DFT results

## Zr3ReN6 (Cmc21)
r2SCAN results
magnetic moment: 0.00 μB per atom